We ran DFT (r2SCAN) on an In atom (with a share of the trapped electrons; neighbours O at 2.13, 2.13, 2.15 and 2.34 Å; nearest metal In at 2.92 Å; 5.3 Å from the defect) at interstitial H (charge -1; as a hydroxyl; nearest metals Zn at 2.4 Å, Ga at 2.6 Å, In at 2.6 Å, In at 2.9 Å and Zn at 3.2 Å) in amorphous InGaZnO4 (remark: a learned potential made the glass; it may ionize in a larger cell; metals trap two of the electrons, and in HSE06 such forms are almost never as stable as charge +1; includes a lasting rearrangement of the glass) and found that its Δns in the atomic sphere relative to the same atom without the defect is 0.07.

When an In atom (with a share of the trapped electrons; neighbours O at 2.20, 2.21, 2.27, 2.30 and 2.32 Å; nearest metal Zn at 2.91 Å; 2.67 Å from the defect) at interstitial H (charge -1; as a hydroxyl; nearest metals Zn at 2.3 Å, Zn at 2.5 Å, In at 2.7 Å, In at 2.9 Å and In at 2.9 Å) in In-Zn-O in the amorphous phase (In:Zn at. ratio 2:1) is calculated with DFT (r2SCAN) (remark: a learned potential made the glass; it may ionize in a larger cell; metals trap two of the electrons, and in HSE06 such forms are almost never as stable as charge +1; includes a lasting rearrangement of the glass), the Δns in the atomic sphere relative to the same atom without the defect is 0.07.